Calculated properties

ωB97M-V/SMD//B3LYP-D4 with 12 explicit outer waters and a learned potential's vibrations predicts that the aqueous conversion of [Sb(C2O4)(OH)(H2O)] (seesaw, singlet, ligand bound by 2 carboxyl O) to [Sb(C2O4)(OH)(H2O)2] (square pyramidal, singlet, ligand bound by 2 carboxyl O) (balanced by liquid water; ligand, in any protonation state: oxalate) (remark: not checked against measurements; unsure by about 10 kJ/mol) has a standard-state Gibbs free energy change (25 °C) of 13.0 kJ mol⁻¹. transition-state theory on rev-vdW-DF2//r2SCAN+rVV10 predicts that bis(cyclopentadienyl)dihydridomolybdenum adsorbed on bare W(110) (1.13 nm² cell) (remark: this method missed its lab check on desorption; the adsorbed molecule has a nearly broken bond) has an activation energy for molecular desorption from the Arrhenius equation at 250 °C of 4.92 eV, a base-10 logarithm of the rate constant for desorption of the intact molecule in s⁻¹ at 150 °C of -40.1, a base-10 logarithm of the rate constant for desorption of the intact molecule in s⁻¹ at 250 °C of -28.9, a base-10 logarithm of the rate constant for desorption of the intact molecule in s⁻¹ at 350 °C of -21.3 and a base-10 logarithm of the rate constant for desorption of the intact molecule in s⁻¹ at 450 °C of -15.9. ωB97M-V//ωB97X-D3(BJ) gives gaseous ZrCl(OMe) (name: chloro(methoxo)zirconium) (remark: a ground state's spin is unsure) a ground-state 2S + 1 value of 3. r2SCAN-D4//ωB97X-D3(BJ) gives the gas-phase dissociative electron attachment e⁻ + InH3(PMe3) → InH3⁻ + PMe3 (remark: not checked against measurements) a thermochemical threshold Eth(0 K) of 0.27 eV.